Computed values

formula & space group & theory & electronic density of states near the Fermi level (within about 0.4 eV) [states/eV per atom] \\
\hline
tetragonal Sc3Pd2Ni & P4/mmm, No. 123 & r2SCAN meta-GGA & 0.640 \\